Relaxed structures from a DFT study of these cases:
- a 2-atom Fe cluster on bare Si(100), with buckled dimers (p(2×2))
- a single Fe adatom on bare Si(100), with buckled dimers (p(2×2))
- a 3-atom Fe cluster on bare Si(100), with buckled dimers (p(2×2))
- a 4-atom Fe cluster on bare Si(100), with buckled dimers (p(2×2))
- a 5-atom Fe cluster on bare Si(100), with buckled dimers (p(2×2))
- a 6-atom Fe cluster on bare Si(100), with buckled dimers (p(2×2))

They can include metastable forms and reference structures, such as a clean host or a free molecule. Learned potentials proposed many of the starting structures, and made any amorphous part.

A slab (FeH16Si56, net moment 4 μB), relaxed in r2SCAN+rVV10 with the first 32 atoms held:
73
Lattice="10.8715 0 0 0 10.8715 0 0 0 27.7" pbc="T T F"
H 0.814 0.798 2.007
H 6.227 0.815 2
H 1.92 1.904 2.007
H 7.338 1.927 2
H 3.515 3.532 2.007
H 8.969 3.509 2
H 4.622 4.638 2.007
H 10.08 4.621 2
H 6.25 6.233 2.007
H 0.791 6.251 2
H 7.356 7.34 2.007
H 1.903 7.362 2
H 3.533 8.945 2
H 8.951 8.968 2.007
H 4.644 10.056 2
H 10.057 10.074 2.007
Si 0 0 2.928
Si 5.436 0 2.928
Si 2.718 2.718 2.928
Si 8.154 2.718 2.928
Si 0 5.436 2.928
Si 5.436 5.436 2.928
Si 2.718 8.154 2.928
Si 8.154 8.154 2.928
Si 4.077 1.359 4.287
Si 9.513 1.359 4.287
Si 1.359 4.077 4.287
Si 6.795 4.077 4.287
Si 4.077 6.795 4.287
Si 9.513 6.795 4.287
Si 1.359 9.513 4.287
Si 6.795 9.513 4.287
Si 8.142 0.022 5.647
Si 5.48 2.678 5.648
Si 10.828 2.752 5.643
Si 0.041 8.112 5.645
Si 5.389 8.2 5.642
Si 2.718 5.439 5.651
Si 8.159 5.433 5.652
Si 2.722 10.862 5.651
Si 1.332 1.372 6.92
Si 4.109 4.057 6.926
Si 6.755 6.815 6.912
Si 9.517 9.49 6.9
Si 6.818 1.353 7.103
Si 9.495 4.088 7.081
Si 1.388 6.776 7.085
Si 4.058 9.537 7.09
Si 2.715 2.71 8.242
Si 8.133 8.172 8.224
Si 10.861 10.841 8.249
Si 5.459 5.42 8.265
Si 5.433 0.006 8.497
Si 8.153 2.742 8.516
Si 0.017 5.419 8.468
Si 2.746 8.133 8.497
Si 9.456 6.879 9.643
Si 9.658 1.38 9.759
Si 4.109 1.516 9.774
Si 1.365 3.939 9.761
Si 6.7 4.136 9.789
Si 4.255 6.809 9.774
Si 6.736 9.348 9.762
Si 1.283 9.518 9.755
Si 2.054 0.721 10.509
Si 3.434 4.752 10.484
Si 8.745 10.245 10.475
Si 7.582 6.013 10.924
Si 10.373 8.63 11.036
Si 0.45 2.281 11.222
Si 5.015 3.186 11.203
Si 5.87 7.725 11.275
Fe 9.424 6.756 12.124

A slab (FeH16Si56, net moment 4 μB), relaxed in r2SCAN+rVV10 with the first 32 atoms held:
73
Lattice="10.8715 0 0 0 10.8715 0 0 0 27.7" pbc="T T F"
H 0.814 0.798 2.007
H 6.227 0.815 2
H 1.92 1.904 2.007
H 7.338 1.927 2
H 3.515 3.532 2.007
H 8.969 3.509 2
H 4.622 4.638 2.007
H 10.08 4.621 2
H 6.25 6.233 2.007
H 0.791 6.251 2
H 7.356 7.34 2.007
H 1.903 7.362 2
H 3.533 8.945 2
H 8.951 8.968 2.007
H 4.644 10.056 2
H 10.057 10.074 2.007
Si 0 0 2.928
Si 5.436 0 2.928
Si 2.718 2.718 2.928
Si 8.154 2.718 2.928
Si 0 5.436 2.928
Si 5.436 5.436 2.928
Si 2.718 8.154 2.928
Si 8.154 8.154 2.928
Si 4.077 1.359 4.287
Si 9.513 1.359 4.287
Si 1.359 4.077 4.287
Si 6.795 4.077 4.287
Si 4.077 6.795 4.287
Si 9.513 6.795 4.287
Si 1.359 9.513 4.287
Si 6.795 9.513 4.287
Si 8.149 0.012 5.639
Si 5.475 2.682 5.644
Si 10.834 2.752 5.649
Si 8.157 5.427 5.641
Si 2.702 5.455 5.642
Si 0.041 8.122 5.638
Si 5.396 8.183 5.645
Si 2.732 10.854 5.648
Si 1.347 1.37 6.918
Si 4.102 4.08 6.903
Si 6.772 6.802 6.924
Si 9.535 9.502 6.91
Si 6.827 1.345 7.084
Si 9.48 4.091 7.085
Si 1.376 6.798 7.09
Si 4.054 9.508 7.097
Si 2.711 2.751 8.198
Si 8.156 8.158 8.225
Si 0.02 10.86 8.246
Si 5.409 5.449 8.254
Si 8.148 2.722 8.51
Si 10.815 5.489 8.461
Si 2.723 8.138 8.536
Si 5.484 10.829 8.46
Si 4.049 1.423 9.608
Si 1.398 4.075 9.622
Si 9.658 1.349 9.752
Si 6.629 4.077 9.76
Si 4.207 6.744 9.784
Si 9.475 6.946 9.769
Si 6.817 9.363 9.765
Si 1.172 9.467 9.778
Si 7.413 6.141 10.499
Si 8.875 10.16 10.514
Si 2.103 0.548 10.62
Fe 2.7 2.751 11.03
Si 3.152 5.035 10.997
Si 0.427 2.327 11.127
Si 4.955 3.184 11.174
Si 5.865 7.719 11.194
Si 10.409 8.563 11.247

A slab (FeH16Si56, net moment 2 μB), relaxed in PBEsol with the first 32 atoms held:
73
Lattice="10.8715 0 0 0 10.8715 0 0 0 27.7" pbc="T T F"
H 0.814 0.798 2.007
H 6.227 0.815 2
H 1.92 1.904 2.007
H 7.338 1.927 2
H 3.515 3.532 2.007
H 8.969 3.509 2
H 4.622 4.638 2.007
H 10.08 4.621 2
H 6.25 6.233 2.007
H 0.791 6.251 2
H 7.356 7.34 2.007
H 1.903 7.362 2
H 3.533 8.945 2
H 8.951 8.968 2.007
H 4.644 10.056 2
H 10.057 10.074 2.007
Si 0 0 2.928
Si 5.436 0 2.928
Si 2.718 2.718 2.928
Si 8.154 2.718 2.928
Si 0 5.436 2.928
Si 5.436 5.436 2.928
Si 2.718 8.154 2.928
Si 8.154 8.154 2.928
Si 4.077 1.359 4.287
Si 9.513 1.359 4.287
Si 1.359 4.077 4.287
Si 6.795 4.077 4.287
Si 4.077 6.795 4.287
Si 9.513 6.795 4.287
Si 1.359 9.513 4.287
Si 6.795 9.513 4.287
Si 8.154 0.012 5.637
Si 5.472 2.687 5.648
Si 10.838 2.747 5.649
Si 2.71 5.449 5.642
Si 8.155 5.422 5.637
Si 0.043 8.13 5.631
Si 5.396 8.175 5.632
Si 2.728 10.857 5.642
Si 1.349 1.364 6.926
Si 4.09 4.069 6.925
Si 6.768 6.798 6.92
Si 9.544 9.508 6.916
Si 6.837 1.351 7.073
Si 9.473 4.082 7.073
Si 1.387 6.809 7.065
Si 4.052 9.496 7.065
Si 2.722 2.714 8.221
Si 8.158 8.153 8.212
Si 5.419 5.434 8.267
Si 0.021 10.866 8.267
Si 10.798 5.526 8.397
Si 5.512 10.779 8.399
Si 8.156 2.715 8.51
Si 2.72 8.152 8.514
Si 4.134 1.335 9.582
Si 1.32 4.109 9.575
Si 9.486 6.953 9.75
Si 6.832 9.356 9.749
Si 9.691 1.391 9.774
Si 6.624 4.041 9.773
Si 4.258 6.833 9.781
Si 1.184 9.47 9.782
Si 7.403 6.134 10.42
Si 8.917 10.17 10.424
Si 2.082 0.583 10.601
Si 3.356 4.856 10.612
Fe 2.72 2.717 10.66
Si 0.444 2.451 11.122
Si 4.998 2.991 11.129
Si 5.909 7.737 11.244
Si 10.411 8.565 11.254

A slab (FeH16Si56, net moment 4 μB), relaxed in rev-vdW-DF2 with the first 32 atoms held:
73
Lattice="10.8715 0 0 0 10.8715 0 0 0 27.7" pbc="T T F"
H 0.814 0.798 2.007
H 6.227 0.815 2
H 1.92 1.904 2.007
H 7.338 1.927 2
H 3.515 3.532 2.007
H 8.969 3.509 2
H 4.622 4.638 2.007
H 10.08 4.621 2
H 6.25 6.233 2.007
H 0.791 6.251 2
H 7.356 7.34 2.007
H 1.903 7.362 2
H 3.533 8.945 2
H 8.951 8.968 2.007
H 4.644 10.056 2
H 10.057 10.074 2.007
Si 0 0 2.928
Si 5.436 0 2.928
Si 2.718 2.718 2.928
Si 8.154 2.718 2.928
Si 0 5.436 2.928
Si 5.436 5.436 2.928
Si 2.718 8.154 2.928
Si 8.154 8.154 2.928
Si 4.077 1.359 4.287
Si 9.513 1.359 4.287
Si 1.359 4.077 4.287
Si 6.795 4.077 4.287
Si 4.077 6.795 4.287
Si 9.513 6.795 4.287
Si 1.359 9.513 4.287
Si 6.795 9.513 4.287
Si 8.153 0.011 5.649
Si 0.039 8.126 5.649
Si 5.474 2.683 5.655
Si 10.834 2.751 5.659
Si 8.155 5.429 5.65
Si 2.702 5.455 5.653
Si 5.399 8.18 5.655
Si 2.732 10.854 5.659
Si 1.349 1.37 6.939
Si 4.104 4.083 6.927
Si 6.774 6.802 6.949
Si 9.537 9.505 6.939
Si 6.83 1.346 7.095
Si 9.474 4.089 7.097
Si 1.375 6.801 7.104
Si 4.053 9.502 7.11
Si 2.706 2.755 8.228
Si 5.41 5.449 8.291
Si 8.155 8.16 8.26
Si 0.024 10.868 8.286
Si 8.144 2.723 8.534
Si 10.799 5.497 8.474
Si 5.497 10.815 8.471
Si 2.727 8.132 8.562
Si 4.059 1.407 9.617
Si 1.414 4.125 9.638
Si 9.66 1.369 9.793
Si 6.617 4.059 9.803
Si 4.203 6.738 9.829
Si 9.477 6.948 9.811
Si 6.811 9.359 9.809
Si 1.174 9.457 9.815
Si 7.403 6.135 10.544
Si 8.877 10.169 10.56
Si 2.115 0.54 10.675
Fe 2.684 2.737 10.974
Si 3.138 5.041 11.083
Si 0.416 2.377 11.193
Si 4.947 3.15 11.242
Si 5.847 7.729 11.276
Si 10.421 8.555 11.326

A slab (FeH16Si56, net moment 2 μB), relaxed in r2SCAN+rVV10 with the first 32 atoms held:
73
Lattice="10.8715 0 0 0 10.8715 0 0 0 27.7" pbc="T T F"
H 0.814 0.798 2.007
H 6.227 0.815 2
H 1.92 1.904 2.007
H 7.338 1.927 2
H 3.515 3.532 2.007
H 8.969 3.509 2
H 4.622 4.638 2.007
H 10.08 4.621 2
H 6.25 6.233 2.007
H 0.791 6.251 2
H 7.356 7.34 2.007
H 1.903 7.362 2
H 3.533 8.945 2
H 8.951 8.968 2.007
H 4.644 10.056 2
H 10.057 10.074 2.007
Si 0 0 2.928
Si 5.436 0 2.928
Si 2.718 2.718 2.928
Si 8.154 2.718 2.928
Si 0 5.436 2.928
Si 5.436 5.436 2.928
Si 2.718 8.154 2.928
Si 8.154 8.154 2.928
Si 4.077 1.359 4.287
Si 9.513 1.359 4.287
Si 1.359 4.077 4.287
Si 6.795 4.077 4.287
Si 4.077 6.795 4.287
Si 9.513 6.795 4.287
Si 1.359 9.513 4.287
Si 6.795 9.513 4.287
Si 2.709 0.01 5.635
Si 5.483 2.669 5.643
Si 10.765 2.812 5.619
Si 8.149 5.441 5.642
Si 0.051 8.108 5.645
Si 5.393 8.191 5.624
Si 8.152 0.005 5.656
Si 2.716 5.441 5.656
Si 1.32 1.464 6.819
Si 4.112 4.048 6.917
Si 6.77 6.832 6.911
Si 9.569 9.504 6.92
Si 6.813 1.334 7.101
Si 9.466 4.12 7.108
Si 1.384 6.774 7.104
Si 4.088 9.507 7.109
Si 0.053 0.005 8.244
Si 2.714 2.713 8.22
Si 5.452 5.435 8.241
Si 8.167 8.165 8.226
Fe 2.523 0.022 8.285
Si 8.172 2.697 8.503
Si 0.02 5.414 8.5
Si 2.727 8.121 8.546
Si 5.457 10.854 8.53
Si 9.509 6.91 9.725
Si 4.019 1.428 9.787
Si 9.719 1.383 9.76
Si 1.354 3.89 9.764
Si 6.67 4.054 9.751
Si 4.262 6.792 9.789
Si 6.811 9.346 9.78
Si 1.312 9.511 9.873
Si 3.412 4.73 10.459
Si 7.46 6.11 10.488
Si 8.865 10.206 10.455
Si 2.107 0.605 10.823
Si 4.978 3.142 11.145
Si 10.402 8.597 11.136
Si 0.433 2.297 11.299
Si 5.912 7.695 11.252

A slab (FeH16Si56, net moment 3 μB), relaxed in PBEsol with the first 32 atoms held:
73
Lattice="10.8715 0 0 0 10.8715 0 0 0 27.7" pbc="T T F"
H 0.814 0.798 2.007
H 6.227 0.815 2
H 1.92 1.904 2.007
H 7.338 1.927 2
H 3.515 3.532 2.007
H 8.969 3.509 2
H 4.622 4.638 2.007
H 10.08 4.621 2
H 6.25 6.233 2.007
H 0.791 6.251 2
H 7.356 7.34 2.007
H 1.903 7.362 2
H 3.533 8.945 2
H 8.951 8.968 2.007
H 4.644 10.056 2
H 10.057 10.074 2.007
Si 0 0 2.928
Si 5.436 0 2.928
Si 2.718 2.718 2.928
Si 8.154 2.718 2.928
Si 0 5.436 2.928
Si 5.436 5.436 2.928
Si 2.718 8.154 2.928
Si 8.154 8.154 2.928
Si 4.077 1.359 4.287
Si 9.513 1.359 4.287
Si 1.359 4.077 4.287
Si 6.795 4.077 4.287
Si 4.077 6.795 4.287
Si 9.513 6.795 4.287
Si 1.359 9.513 4.287
Si 6.795 9.513 4.287
Si 5.478 2.675 5.639
Si 10.773 2.81 5.615
Si 2.715 5.441 5.65
Si 8.153 5.44 5.637
Si 0.048 8.109 5.636
Si 5.421 8.169 5.62
Si 2.732 10.852 5.639
Si 8.147 0.008 5.651
Si 1.314 1.438 6.827
Si 4.101 4.048 6.919
Si 6.779 6.816 6.934
Si 9.548 9.491 6.909
Si 6.816 1.346 7.086
Si 9.477 4.132 7.096
Si 1.389 6.784 7.083
Si 4.125 9.507 7.067
Fe 2.557 0.021 8.223
Si 2.71 2.692 8.216
Si 5.435 5.43 8.247
Si 8.165 8.163 8.244
Si 0.038 10.86 8.212
Si 5.453 0.001 8.5
Si 8.174 2.717 8.473
Si 0.03 5.428 8.481
Si 2.727 8.159 8.491
Si 9.73 1.409 9.715
Si 1.344 3.883 9.737
Si 6.692 4.081 9.732
Si 9.559 6.941 9.729
Si 4.096 1.497 9.77
Si 4.255 6.832 9.764
Si 6.789 9.362 9.767
Si 1.282 9.524 9.798
Si 3.428 4.743 10.354
Si 7.477 6.163 10.379
Si 8.864 10.219 10.351
Si 2.012 0.776 10.466
Si 5.009 3.204 11.168
Si 5.92 7.699 11.244
Si 10.414 8.639 11.165
Si 0.402 2.324 11.301

A slab (FeH16Si56, net moment 3 μB), relaxed in rev-vdW-DF2 with the first 32 atoms held:
73
Lattice="10.8715 0 0 0 10.8715 0 0 0 27.7" pbc="T T F"
H 0.814 0.798 2.007
H 6.227 0.815 2
H 1.92 1.904 2.007
H 7.338 1.927 2
H 3.515 3.532 2.007
H 8.969 3.509 2
H 4.622 4.638 2.007
H 10.08 4.621 2
H 6.25 6.233 2.007
H 0.791 6.251 2
H 7.356 7.34 2.007
H 1.903 7.362 2
H 3.533 8.945 2
H 8.951 8.968 2.007
H 4.644 10.056 2
H 10.057 10.074 2.007
Si 0 0 2.928
Si 5.436 0 2.928
Si 2.718 2.718 2.928
Si 8.154 2.718 2.928
Si 0 5.436 2.928
Si 5.436 5.436 2.928
Si 2.718 8.154 2.928
Si 8.154 8.154 2.928
Si 4.077 1.359 4.287
Si 9.513 1.359 4.287
Si 1.359 4.077 4.287
Si 6.795 4.077 4.287
Si 4.077 6.795 4.287
Si 9.513 6.795 4.287
Si 1.359 9.513 4.287
Si 6.795 9.513 4.287
Si 2.714 0.005 5.627
Si 10.767 2.817 5.639
Si 5.4 8.187 5.638
Si 8.153 0.004 5.669
Si 5.477 2.675 5.654
Si 2.715 5.441 5.668
Si 8.144 5.447 5.651
Si 0.044 8.114 5.656
Si 1.313 1.432 6.83
Si 4.101 4.043 6.949
Si 6.767 6.827 6.946
Si 9.56 9.499 6.954
Si 6.813 1.34 7.112
Si 9.46 4.131 7.121
Si 1.382 6.782 7.114
Si 4.08 9.522 7.099
Fe 2.538 0.092 8.278
Si 2.725 2.684 8.27
Si 5.438 5.434 8.278
Si 8.16 8.161 8.272
Si 0.054 10.859 8.291
Si 8.17 2.704 8.519
Si 0.018 5.421 8.518
Si 2.728 8.142 8.548
Si 5.455 10.859 8.541
Si 4.07 1.426 9.846
Si 9.723 1.398 9.784
Si 1.335 3.878 9.784
Si 6.67 4.059 9.781
Si 4.253 6.814 9.82
Si 9.521 6.915 9.771
Si 6.79 9.348 9.817
Si 1.312 9.496 9.901
Si 3.387 4.754 10.476
Si 7.457 6.126 10.505
Si 8.843 10.222 10.477
Si 2.06 0.659 10.709
Si 4.985 3.173 11.23
Si 10.396 8.601 11.224
Si 5.894 7.708 11.332
Si 0.416 2.313 11.372

A slab (Fe2H16Si56, net moment 6 μB), relaxed in r2SCAN+rVV10 with the first 32 atoms held:
74
Lattice="10.8715 0 0 0 10.8715 0 0 0 27.7" pbc="T T F"
H 0.814 0.798 2.007
H 6.227 0.815 2
H 1.92 1.904 2.007
H 7.338 1.927 2
H 3.515 3.532 2.007
H 8.969 3.509 2
H 4.622 4.638 2.007
H 10.08 4.621 2
H 6.25 6.233 2.007
H 0.791 6.251 2
H 7.356 7.34 2.007
H 1.903 7.362 2
H 3.533 8.945 2
H 8.951 8.968 2.007
H 4.644 10.056 2
H 10.057 10.074 2.007
Si 0 0 2.928
Si 5.436 0 2.928
Si 2.718 2.718 2.928
Si 8.154 2.718 2.928
Si 0 5.436 2.928
Si 5.436 5.436 2.928
Si 2.718 8.154 2.928
Si 8.154 8.154 2.928
Si 4.077 1.359 4.287
Si 9.513 1.359 4.287
Si 1.359 4.077 4.287
Si 6.795 4.077 4.287
Si 4.077 6.795 4.287
Si 9.513 6.795 4.287
Si 1.359 9.513 4.287
Si 6.795 9.513 4.287
Si 2.706 0.012 5.645
Si 8.164 0 5.65
Si 10.822 2.768 5.647
Si 2.719 5.426 5.65
Si 8.168 5.422 5.644
Si 5.395 8.195 5.629
Si 5.476 2.691 5.656
Si 0.027 8.114 5.657
Si 1.322 1.396 6.92
Si 6.777 6.813 6.881
Si 4.085 4.047 6.952
Si 4.053 9.536 7.04
Si 9.543 9.505 6.952
Si 6.886 1.393 7.077
Si 9.492 4.098 7.107
Si 1.325 6.704 7.077
Si 5.455 5.463 8.234
Si 8.126 8.135 8.234
Si 0.018 0.011 8.276
Si 2.707 2.701 8.276
Si 5.45 0.092 8.402
Si 2.627 8.139 8.402
Si 8.207 2.738 8.569
Si 10.852 5.383 8.569
Si 4.045 1.46 9.723
Si 4.167 6.806 9.707
Si 6.784 9.423 9.707
Si 1.259 9.544 9.723
Si 9.741 1.39 9.845
Si 1.329 3.849 9.845
Si 6.651 4.11 9.791
Si 9.48 6.939 9.791
Fe 4.144 9.446 9.75
Si 3.375 4.731 10.502
Si 8.859 10.215 10.502
Si 7.413 6.177 10.592
Si 2.517 0.202 11.052
Si 4.966 3.144 11.159
Si 5.741 7.849 11.2
Si 10.446 8.624 11.159
Si 0.654 2.064 11.349
Fe 4.09 9.5 12.113

A slab (Fe2H16Si56, net moment 8 μB), relaxed in r2SCAN+rVV10 with the first 32 atoms held:
74
Lattice="10.8715 0 0 0 10.8715 0 0 0 27.7" pbc="T T F"
H 0.814 0.798 2.007
H 6.227 0.815 2
H 1.92 1.904 2.007
H 7.338 1.927 2
H 3.515 3.532 2.007
H 8.969 3.509 2
H 4.622 4.638 2.007
H 10.08 4.621 2
H 6.25 6.233 2.007
H 0.791 6.251 2
H 7.356 7.34 2.007
H 1.903 7.362 2
H 3.533 8.945 2
H 8.951 8.968 2.007
H 4.644 10.056 2
H 10.057 10.074 2.007
Si 0 0 2.928
Si 5.436 0 2.928
Si 2.718 2.718 2.928
Si 8.154 2.718 2.928
Si 0 5.436 2.928
Si 5.436 5.436 2.928
Si 2.718 8.154 2.928
Si 8.154 8.154 2.928
Si 4.077 1.359 4.287
Si 9.513 1.359 4.287
Si 1.359 4.077 4.287
Si 6.795 4.077 4.287
Si 4.077 6.795 4.287
Si 9.513 6.795 4.287
Si 1.359 9.513 4.287
Si 6.795 9.513 4.287
Si 8.144 -0.001 5.644
Si 5.469 2.68 5.636
Si 10.851 2.755 5.644
Si 8.183 5.418 5.637
Si 2.684 5.458 5.646
Si 0.029 8.115 5.649
Si 5.396 8.198 5.64
Si 2.729 10.866 5.649
Si 1.359 1.385 6.937
Si 4.079 4.064 6.887
Si 6.79 6.809 6.88
Si 9.516 9.482 6.935
Si 6.809 1.336 7.072
Si 9.531 4.099 7.089
Si 1.346 6.781 7.115
Si 4.053 9.531 7.096
Si 5.431 5.445 8.159
Si 0.002 10.869 8.244
Si 2.719 2.761 8.262
Si 8.147 8.113 8.254
Si 8.186 2.696 8.437
Si 5.426 0.017 8.497
Si 2.697 8.167 8.496
Si 10.853 5.444 8.567
Si 6.734 4.148 9.586
Si 4.168 6.709 9.649
Si 6.824 9.414 9.734
Si 9.66 1.368 9.756
Si 4.04 1.486 9.778
Si 1.403 3.957 9.795
Si 9.427 6.922 9.822
Si 1.206 9.512 9.78
Si 1.975 0.711 10.526
Si 8.877 10.181 10.512
Si 4.929 3.328 10.987
Si 3.145 5.036 10.985
Si 7.557 5.959 10.968
Si 5.821 7.73 11.032
Si 0.426 2.303 11.2
Si 10.413 8.592 11.203
Fe 6.847 4.046 12.05
Fe 5.151 5.708 12.014

A slab (Fe2H16Si56, net moment 5 μB), relaxed in r2SCAN+rVV10 with the first 32 atoms held:
74
Lattice="10.8715 0 0 0 10.8715 0 0 0 27.7" pbc="T T F"
H 0.814 0.798 2.007
H 6.227 0.815 2
H 1.92 1.904 2.007
H 7.338 1.927 2
H 3.515 3.532 2.007
H 8.969 3.509 2
H 4.622 4.638 2.007
H 10.08 4.621 2
H 6.25 6.233 2.007
H 0.791 6.251 2
H 7.356 7.34 2.007
H 1.903 7.362 2
H 3.533 8.945 2
H 8.951 8.968 2.007
H 4.644 10.056 2
H 10.057 10.074 2.007
Si 0 0 2.928
Si 5.436 0 2.928
Si 2.718 2.718 2.928
Si 8.154 2.718 2.928
Si 0 5.436 2.928
Si 5.436 5.436 2.928
Si 2.718 8.154 2.928
Si 8.154 8.154 2.928
Si 4.077 1.359 4.287
Si 9.513 1.359 4.287
Si 1.359 4.077 4.287
Si 6.795 4.077 4.287
Si 4.077 6.795 4.287
Si 9.513 6.795 4.287
Si 1.359 9.513 4.287
Si 6.795 9.513 4.287
Si 8.15 0.004 5.632
Si 5.444 2.71 5.605
Si 10.84 2.75 5.646
Si 2.708 5.446 5.639
Si 0.067 8.087 5.633
Si 5.404 8.186 5.645
Si 8.166 5.437 5.661
Si 2.717 10.86 5.661
Si 1.314 1.36 6.945
Si 4.088 4.066 6.916
Si 6.795 6.841 6.945
Si 9.559 9.467 6.886
Si 6.771 1.383 7.021
Si 9.53 4.111 7.088
Si 1.392 6.763 7.106
Si 4.044 9.496 7.088
Si 2.718 2.711 8.226
Si 5.444 5.436 8.226
Si 8.172 8.189 8.279
Si 10.836 10.853 8.279
Fe 8.158 10.868 8.38
Si 8.172 2.722 8.459
Si 0.025 5.442 8.528
Si 2.712 8.129 8.528
Si 5.432 10.854 8.459
Si 4.083 1.476 9.709
Si 6.678 4.072 9.709
Si 9.643 1.417 9.826
Si 1.42 3.934 9.775
Si 4.221 6.734 9.775
Si 9.544 6.97 9.781
Si 6.738 9.383 9.826
Si 1.184 9.481 9.781
Fe 7.29 0.864 10.402
Si 2.044 0.657 10.452
Si 3.488 4.666 10.539
Si 7.497 6.11 10.452
Si 8.875 10.151 10.695
Si 0.515 2.267 11.202
Si 5.106 3.048 11.184
Si 5.887 7.64 11.201
Si 10.495 8.531 11.337

A slab (Fe2H16Si56, net moment 4 μB), relaxed in r2SCAN+rVV10 with the first 32 atoms held:
74
Lattice="10.8715 0 0 0 10.8715 0 0 0 27.7" pbc="T T F"
H 0.814 0.798 2.007
H 6.227 0.815 2
H 1.92 1.904 2.007
H 7.338 1.927 2
H 3.515 3.532 2.007
H 8.969 3.509 2
H 4.622 4.638 2.007
H 10.08 4.621 2
H 6.25 6.233 2.007
H 0.791 6.251 2
H 7.356 7.34 2.007
H 1.903 7.362 2
H 3.533 8.945 2
H 8.951 8.968 2.007
H 4.644 10.056 2
H 10.057 10.074 2.007
Si 0 0 2.928
Si 5.436 0 2.928
Si 2.718 2.718 2.928
Si 8.154 2.718 2.928
Si 0 5.436 2.928
Si 5.436 5.436 2.928
Si 2.718 8.154 2.928
Si 8.154 8.154 2.928
Si 4.077 1.359 4.287
Si 9.513 1.359 4.287
Si 1.359 4.077 4.287
Si 6.795 4.077 4.287
Si 4.077 6.795 4.287
Si 9.513 6.795 4.287
Si 1.359 9.513 4.287
Si 6.795 9.513 4.287
Si 8.127 0.017 5.65
Si 5.477 2.663 5.646
Si 10.837 2.774 5.636
Si 8.18 5.414 5.631
Si 2.691 5.452 5.649
Si 0.042 8.108 5.643
Si 5.433 8.156 5.602
Si 2.719 0.009 5.676
Si 1.341 1.458 6.94
Si 4.15 4.117 6.88
Si 6.844 6.843 6.886
Si 9.519 9.492 6.893
Si 6.772 1.314 7.117
Si 9.488 4.077 7.084
Si 1.344 6.752 7.11
Si 4.116 9.431 7.059
Si 0.045 10.823 8.143
Si 5.499 5.497 8.176
Si 8.159 8.184 8.242
Fe 2.634 10.692 8.333
Si 8.191 2.654 8.472
Si 10.817 5.413 8.519
Si 2.697 8.09 8.512
Si 5.398 10.834 8.55
Si 3.092 3.154 8.693
Fe 1.532 1.668 9.238
Si 9.724 1.32 9.738
Si 6.698 4.063 9.66
Si 4.239 6.76 9.697
Si 9.454 6.91 9.738
Si 6.774 9.337 9.785
Si 1.205 9.482 9.801
Si 1.124 3.904 9.941
Si 3.858 1.148 9.973
Si 3.143 4.858 10.545
Si 7.398 6.119 10.492
Si 8.87 10.138 10.456
Si 4.748 3.188 10.636
Si 2.095 0.334 11.249
Si 5.829 7.681 11.228
Si 10.399 8.531 11.21
Si 0.402 2.131 11.363

A slab (Fe2H16Si56, net moment 4 μB), relaxed in r2SCAN+rVV10 with the first 32 atoms held:
74
Lattice="10.8715 0 0 0 10.8715 0 0 0 27.7" pbc="T T F"
H 0.814 0.798 2.007
H 6.227 0.815 2
H 1.92 1.904 2.007
H 7.338 1.927 2
H 3.515 3.532 2.007
H 8.969 3.509 2
H 4.622 4.638 2.007
H 10.08 4.621 2
H 6.25 6.233 2.007
H 0.791 6.251 2
H 7.356 7.34 2.007
H 1.903 7.362 2
H 3.533 8.945 2
H 8.951 8.968 2.007
H 4.644 10.056 2
H 10.057 10.074 2.007
Si 0 0 2.928
Si 5.436 0 2.928
Si 2.718 2.718 2.928
Si 8.154 2.718 2.928
Si 0 5.436 2.928
Si 5.436 5.436 2.928
Si 2.718 8.154 2.928
Si 8.154 8.154 2.928
Si 4.077 1.359 4.287
Si 9.513 1.359 4.287
Si 1.359 4.077 4.287
Si 6.795 4.077 4.287
Si 4.077 6.795 4.287
Si 9.513 6.795 4.287
Si 1.359 9.513 4.287
Si 6.795 9.513 4.287
Si 5.464 2.676 5.649
Si 8.185 5.405 5.606
Si 0.044 8.123 5.649
Si 5.441 8.152 5.583
Si 2.69 0.019 5.678
Si 8.13 0.033 5.657
Si 10.85 2.742 5.662
Si 2.677 5.465 5.652
Si 6.801 6.778 6.842
Si 4.059 4.059 6.894
Si 9.518 9.499 6.904
Si 1.227 1.319 7.005
Si 4.153 9.442 7.021
Si 6.787 1.35 7.119
Si 9.504 4.096 7.05
Si 1.375 6.813 7.122
Si 5.412 5.48 8.135
Si 8.106 8.133 8.163
Fe 2.846 10.816 8.221
Si 8.184 2.742 8.461
Si 10.86 5.413 8.466
Si 2.734 8.192 8.513
Si 5.423 10.86 8.513
Si 2.972 2.957 8.634
Si 10.599 10.623 8.626
Fe 1.287 1.405 9.29
Si 6.7 4.164 9.607
Si 4.236 6.794 9.678
Si 9.475 6.906 9.652
Si 6.801 9.349 9.68
Si 9.687 1.589 9.909
Si 1.144 3.895 9.89
Si 3.889 1.129 9.995
Si 1.579 9.752 9.958
Si 4.758 3.219 10.538
Si 3.168 4.856 10.523
Si 7.413 6.214 10.498
Si 8.74 10.427 10.515
Si 10.399 8.848 10.606
Si 5.825 7.769 11.204
Si 2.143 0.587 11.501
Si 0.401 2.33 11.467
